reaction Ni(Me-amd)2* → Ni(Me-amd)* + Me-amd* on Ni/Si-terminated NiSi(111), Me-amd: N,N'-dimethylacetamidinate by optB88-vdW//rev-vdW-DF2 (remark: the same calculation in rev-vdW-DF2 missed its lab check) -> energy barrier for the surface reaction from the adsorbed initial state 0.21 eV, saddle-point energy with respect to the gaseous reactant -4.75 eV
transition state for gas-phase oxidative addition of CH3OH to CuCl to give CuH(CH3O)Cl, on the triplet potential energy surface by ωB97X-D3(BJ) -> imaginary-mode wavenumber (magnitude) 1420 cm^-1, total Hirshfeld charge of the reactant 1 fragment 0.12 e, sum of atomic spin populations over the first reactant 1.18
reaction Ni(CH2CHCH2)Cp(g) + 3 SiH2I2(g) → NiSi2(s) + CpH(g) + CH3CHCH2(g) + SiI2(g) + 4 HI(g) by rev-vdW-DF2 (remark: this method missed its lab check, putting depositions too far uphill) -> electronic reaction energy ΔE_r 1.50 eV, free energy change of the reaction at 200 °C, 1 bar of each gas -0.49 eV, free energy change of the reaction at 300 °C, 1 bar of each gas -0.88 eV, free energy change of the reaction at 400 °C, 1 bar of each gas -1.28 eV
CH3C(CH3)O* → CH3CCH3* + O* on W(110) by rev-vdW-DF2 (remark: not checked against measurements) -> reaction energy E_rxn, non-interacting separate adsorbates -1.27 eV
single gas-phase pair of neutral Mg and Kr atoms, unrestricted formalism, lowest electronic state obtained by scalar-relativistic LDA (remark: unlike r2SCAN's) -> excess of α over β electrons at an interatomic distance of 0.3 Å 2, excess of α over β electrons at an interatomic distance of 0.35 Å 2, excess of α over β electrons at an interatomic distance of 0.4 Å 2, excess of α over β electrons at an interatomic distance of 0.45 Å 2, excess of α over β electrons at an interatomic distance of 0.5 Å 2, excess of α over β electrons at an interatomic distance of 0.6 Å 2
the gas-phase dissociative electron attachment e⁻ + GeCl3(dmae) → GeCl3 + dmae⁻, dmae: 2-dimethylaminoethoxo by r2SCAN-D4//ωB97X-D3(BJ) (remark: not checked against measurements) -> thermochemical onset at 0 K 1.82 eV
a-SiO2 (4.1 OH/nm²), band of the Hf-Cl stretch of Cl bonded to Hf (one mode per cell) at the reacting site before the step O-H* + (O)2HfCl2* → (O)3HfCl* + HCl (earlier: HfCl4 binds at O-H and loses Cl as HCl, then the grafted group loses Cl as HCl to another O-H), 1.5 nm² per periodic cell by rev-vdW-DF2 (remark: one small patch, and a learned potential made the glass) -> mean bond length ⟨r⟩ of the stretching bonds 2.317 Å
S in place of one Si atom 4.2 Å below the Si-terminated MnP-type RhSi(011) surface, axes b < a < c by BEEF-vdW on rescaled rev-vdW-DF2 geometries (remark: the same calculation in rev-vdW-DF2 missed its lab check on pure metals; run without spin, though it may be magnetic) -> reaction energy for substituting S for Si, consuming H2S(g) and releasing H2(g) and Si(s) 1.32 eV
[Cr(H3SiO4)(H2O)5]²⁺ dissolved in water, octahedral, quartet, ligand bound by 1 O, protonated at O ×3; ligand, in any protonation state: silicate by ωB97M-V/SMD//B3LYP-D4 with no outer waters -> intrinsic atomic orbital (IAO) charge of the Cr atom 1.58 e, IAO-derived net charge of bound H3SiO4 -0.48 e, ⟨q_IAO⟩ of the H₂O ligands 0.18 e, maximum hydrogen IAO charge 0.449 e, spin population ρ_s(Cr) 2.90
bare Si(100) p(2×2) surface with tilted dimers, I atom (in I2Si; bonded to Si, and to Si of the surface; one of 2 alike) of reacted SiI4 (split into I2Si (on Si) and 2 × I (on Si)), θ = 0.85 nm⁻² by PBEsol ΔSCF on r2SCAN+rVV10 geometries (remark: not checked against measurements; other products may be lower) -> ΔE_B(I 3d5/2) relative to Si-bonded I in SiI4 gas -1.45 eV
gas-phase reaction La(NEtMe)3 → LaH(NEtMe)2 + MeN=CHMe by ωB97M-V//PBE0-D3(BJ) (remark: not checked against measurements) -> reaction enthalpy ΔH_r at T = 298 K 169.6 kJ/mol, Δ_rG (298 K, 1 bar) 113 kJ/mol, Δ_rG (500 K, 1 bar) 72 kJ/mol, Δ_rG (700 K, 1 bar) 30 kJ/mol
hydrolytic Si–N scission mediated by aqueous H3PO4 in a Si(NH2)(OH)2-N(SiH3)2 cluster representing silicon nitride, microsolvated by 3 extra waters, 1 mol/L etchant, associative route by B3LYP-D4/C-PCM (remark: this method missed its lab check; ωB97M-V's Si-N barriers are far below those from measured etch rates) -> rise in G at 25 °C evaluated between the same two points as the ωB97M-V barrier 38.6 kJ/mol
amorphous InGaZnO4 of low density (5.53 g/cm³), Ga atom (bonded to 4 O; 1.96 Å from the defect) at an O vacancy (charge +2; the missing O was bonded to 2 In, 1 Ga and 1 Zn; nearest metals Ga at 2.0 Å, Zn at 2.0 Å, In at 2.2 Å, In at 2.7 Å and In at 2.8 Å) by LAK on r2SCAN geometries (remark: such values missed their lab check; a learned potential made the glass) -> gallium-71 quadrupolar coupling C_Q 5.5 MHz
the reaction MoBr2* + H* → MoBr* + HBr* on Mo(110) by RPBE//rev-vdW-DF2 (remark: this method puts whole depositions too far uphill) -> reaction energy E_rxn, non-interacting separate adsorbates 2.46 eV
amorphous InGaZnO_x (In/Ga/Zn molar ratio 2/2/1), O atom (bonded to 3 In and 1 Ga; to 2 In and 1 Ga without the defect; 2.52 Å from the defect) at interstitial H (charge -1; as H on metal; nearest metals In at 1.9 Å, In at 2.0 Å, Zn at 2.5 Å, Ga at 2.7 Å and Zn at 3.1 Å) by r²SCAN (remark: not checked against measurements; a learned potential made the glass; usually not the lowest form at this charge; includes a lasting rearrangement of the glass; without the cell's charged background, about 0.2 eV higher per unit of positive charge; with the core hole its sign may differ) -> O 1s XPS binding energy shift (initial-state approximation) referenced to the mean of all O sites in the defect-free film 0.05 eV, O 1s binding energy shift in the initial-state approximation, relative to the same atom without the defect 0.23 eV
an O vacancy near the interface of SiO2 on Si(001) (model 2), 1.4 Å into the amorphous SiO2 from interface 1, total charge +1, reaction: Si-H-Si → Si-Si + H on a nearby anion by r²SCAN (remark: one path at one site in one model; not checked against measurements) -> forward barrier height 2.02 eV, barrier height for the reverse reaction 1.47 eV, E_FS − E_IS 0.56 eV
Si2N2O (Cmc21), C on N's site next to interstitial H, charge 0, atom: Si with 1 O at 1.63 Å, 2 N at 1.72 to 1.73 Å and 1 C at 1.82 Å, 1.8 Å from the defect by r²SCAN -> ground-state partial charge on silicon from Bader analysis 3.06 e, Δq_Bader(Si) relative to the pristine bulk -0.07 e
Ga2O3 in the amorphous phase, Ga atom (bonded to 4 O at 1.83 to 1.89 Å) (the higher in coupling of 2 such), defect-free, melt-quenched sample 2 by r²SCAN (remark: such values missed their lab check; a learned potential made the glass) -> gallium-71 quadrupolar coupling C_Q 18.1 MHz, quadrupolar asymmetry parameter η_Q 0.20
otherwise Cl-covered Si(001)-2×1, reaction C2H4(g) → C2H4* (addition to dangling bonds; one C atom bonds to each site) at the two atoms of one dimer (bare Ge and bare Ge), 2.36 nm² cell by transition-state theory on HSE06-D3(BJ)//r2SCAN+rVV10 (remark: r2SCAN+rVV10 missed its lab check on barriers) -> log10 of the number of barrier crossings per second per free site from the gas at 1 Torr, 800 °C 4.5, log10 of the number of barrier crossings per second per free site from the gas at 1 Torr, 1000 °C 4.2, log10(k/s⁻¹) from the adsorbed state at 400 °C 10.2, log10(k/s⁻¹) from the adsorbed state at 600 °C 10.7, log10(k/s⁻¹) from the adsorbed state at 800 °C 11.0, log10(k/s⁻¹) from the adsorbed state at 1000 °C 11.3
thermal Ir ALD process (precursor: (1,3-cyclohexadiene)(methylcyclopentadienyl)iridium(I), reactants: O2 then NH3, substrate: Ir(111)), doses: 10 Pa for 2 s then 100 Pa for 10 s then 100 Pa for 10 s, with 5 s purges, chd: 1,3-cyclohexadiene by a mean-field microkinetic model on optB88-vdW//rev-vdW-DF2 (worse than guessing on published processes) (remark: this model missed its lab check; the model has no sink for the precursor's carbon, so any that stays limits growth; no sign that the precursor is stable; near this end, the outcome rests on a by-product's vapour pressure, which is very unsure) -> upper bound of the ALD temperature window, 50–400 °C scan 375 °C
gas-phase ligand exchange between GeCl4 and SiH3N(CH3)2 to form GeCl3N(CH3)2 and SiH3Cl by transition-state theory with Eckart tunneling on PBE0-D3(BJ)//ωB97X-D3(BJ) (remark: not checked against measurements; part of the path wasn't followed, so the barrier may be higher) -> log10(k_∞/cm³ molecule⁻¹ s⁻¹) at 100 °C -23.4, log10(k_∞/cm³ molecule⁻¹ s⁻¹) at 200 °C -21.8, log10(k_∞/cm³ molecule⁻¹ s⁻¹) at 300 °C -20.8, log10(k_∞/cm³ molecule⁻¹ s⁻¹) at 400 °C -20.0
clean (111) facet of Cu, tetraisopropoxohafnium adsorbed on a full inhibitor layer of butanethiol (bound by BuSH → C4H9S* + ½ H2; 6.1 per nm²), less one molecule per cell,, in-plane cell area 1.48 nm² by transition-state theory on optB88-vdW//r2SCAN+rVV10 (remark: not checked against measurements; with estimated vibrations) -> activation energy of non-dissociative desorption at 250 °C (Arrhenius) 1.14 eV, log10 of the rate constant for non-dissociative desorption in s⁻¹ at 150 °C 6.2, log10 of the rate constant for non-dissociative desorption in s⁻¹ at 250 °C 8.9, log10 of the rate constant for non-dissociative desorption in s⁻¹ at 350 °C 10.6
ZrF4···H pre-reaction complex for gas-phase abstraction leading to ZrF3 + HF, 2S+1 = 2 by ωB97M-V//ωB97X-D3(BJ) (remark: not checked against measurements) -> enthalpy change from the free reactants at 298 K 0.9 kJ/mol
t-phase ZrO2 (P42/nmc) with 6.25% Y (cation-site basis) and 1.56% compensating O vacancies (O-site basis), lattice-matched to the polar phase's (111) plane under 0% biaxial strain, own minimum-energy orientation, cation disorder from a single Zr30Y2O63 SQS by r²SCAN (remark: not checked against measurements) -> mean electronic dielectric constant 5.00
4H-SiC (P63mc), B on Si's site next to interstitial F, 4H polytype, charge 0, Cs symmetry, local vibrational mode: the 4th highest of 4, in a phonon gap by r²SCAN (remark: its lab check passed, but had no case like this; the structure may be metastable in r2SCAN) -> ν_harm 702 cm^-1, harmonic LVM frequency for ¹⁰B instead of ¹¹B at the defect B site 710 cm^-1
zinc-blende BN, substitutional C impurity at the B site (C_B), charge -1, atom: B with 3 N at 1.54 Å and 1 C at 1.61 Å, 1.6 Å from the defect by PBEsol ΔSCF on r2SCAN geometries (remark: such values missed their lab check, which had only other elements) -> B 1s BE shift vs. pristine crystal -1.39 eV
Al (Fm-3m), cleavage through a sheet of interstitial H in the (111) plane, 14.52 H per nm² or 1 per primitive cell of the plane, neutral cell, cut between atomic planes 2.30 Å apart by RPBE on rescaled r2SCAN geometries (remark: the guests by themselves already part the crystal) -> relaxed ΔW_sep per H atom (bulk-to-surface E_seg, negative if embrittling) -0.30 eV, relative change in relaxed W_sep vs. the pure crystal -44.6 %
gaseous Zn(dmae), name: (2-dimethylaminoethoxo)zinc by binary-encounter-Bethe (BEB) theory on Hartree-Fock orbitals with an ωB97M-V threshold (remark: not checked against measurements) -> Maxwell-averaged electron ionisation rate coefficient ⟨σv⟩ at T_e = 2 eV 8.3e-16 m³/s, Maxwell-averaged electron ionisation rate coefficient ⟨σv⟩ at T_e = 3 eV 4.5e-15 m³/s, Maxwell-averaged electron ionisation rate coefficient ⟨σv⟩ at T_e = 5 eV 2.3e-14 m³/s, Maxwell-averaged electron ionisation rate coefficient ⟨σv⟩ at T_e = 10 eV 1.1e-13 m³/s
gaseous TaCl5, 10 Pa in N2 carrier gas at 100 Pa by unimolecular rate theory on PBE0-D3(BJ) (remark: the same calculation in ωB97M-V missed its lab check on main-group rates) -> log10 of an upper bound on the summed rates of all one-step unimolecular decomposition channels in s⁻¹ at 100 °C -31.6, log10 of an upper bound on the summed rates of all one-step unimolecular decomposition channels in s⁻¹ at 200 °C -21.3, log10 of an upper bound on the summed rates of all one-step unimolecular decomposition channels in s⁻¹ at 300 °C -14.6, log10 of an upper bound on the summed rates of all one-step unimolecular decomposition channels in s⁻¹ at 400 °C -9.9, temperature at which the upper bound on the total single-step unimolecular decomposition rate constant reaches 0.01 s⁻¹ 720 °C
amorphous InGaZnO_x (In/Ga/Zn molar ratio 1/3/2), Ga atom (neighbours O at 1.84, 1.84 and 1.84 Å; H at 1.64 Å; nearest metal Zn at 2.97 Å; 1.64 Å from the defect) at an O vacancy holding two H (charge 0; as two H on metals; the missing O was bonded to 2 In, 1 Ga and 1 Zn; nearest metals In at 1.6 Å, Ga at 1.8 Å, Zn at 2.7 Å, In at 3.3 Å and Ga at 3.8 Å) by HSE06 on r2SCAN geometries (remark: such values missed their lab check; a learned potential made the glass; the structure isn't a minimum in HSE06; includes a lasting rearrangement of the glass) -> gallium-71 quadrupolar coupling C_Q 12.9 MHz, quadrupolar asymmetry parameter η_Q 0.34
single gas-phase pair of neutral B and Hg atoms, pair energy minus the sum of the isolated-atom energies, lowest state found by scalar-relativistic PBE0 (remark: not checked against measurements) -> two-body interaction energy at 0.2 Å separation 6350.9 eV, two-body interaction energy at 0.25 Å separation 3926.3 eV, two-body interaction energy at 0.3 Å separation 2585.9 eV, two-body interaction energy at 0.35 Å separation 1758.4 eV, two-body interaction energy at 0.4 Å separation 1229.9 eV, two-body interaction energy at 0.45 Å separation 886.1 eV
monoclinic HfO2 (P21/c), N on O's site, on the O site with 3 Hf neighbours at a mean 2.08 Å, net spin 0 μB at charge +3 and 1 μB at charge +2, in a metastable form at charge +2 by HSE (remark: one charge is never the lowest (negative U); a lower electronic state was found; such values missed their lab check) -> energy released on relaxing charge state +3 from the equilibrium geometry of charge state +2 to its own 1.93 eV, energy released on relaxing charge state +2 from the equilibrium geometry of charge state +3 to its own 3.93 eV